Simulation summary

Formula & Symmetry & Theory & VB1–VB2 splitting [eV] \\
\hline
C10H21Br2N3 & P21 & r2SCAN+rVV10 & 0.00 \\
Ag2 Fr1 Na1 Po2 & P-3m1 & r2SCAN+rVV10 & 0.00 \\
Li1 N2 Pa1 & I41/amd & r2SCAN meta-GGA & 0.00 \\
Cd2 O3 Rb2 & P21/c & r2SCAN meta-GGA & 0.02 \\